PBEsol predicts that cubic Li3Al3(BO3)4 (I-43d) has a total (electronic + ionic) dielectric constant of 4.8. r2SCAN+rVV10 predicts that KPb2SbTe4 (R-3m) has a total (electronic + ionic) dielectric constant of 75.6. r2SCAN predicts that Ca6BiAsN2 (Fm-3m) has a total (electronic + ionic) dielectric constant of 30.3. r2SCAN+rVV10 gives 2H-LiNbS2 a total (electronic + ionic) dielectric constant of 14.4. r2SCAN gives TlAcSe2 (I41/amd) a total (electronic + ionic) dielectric constant of 20.6. r2SCAN gives monoclinic NaHSO4·H2O (Cc) a total (electronic + ionic) dielectric constant of 4.8. r2SCAN+rVV10 gives orthorhombic ordered Rb0.5Na0.5ZnP (Pmma) a total (electronic + ionic) dielectric constant of 14.9. PBEsol gives orthorhombic GeOsS (Pmn21) a total (electronic + ionic) dielectric constant of 30.4.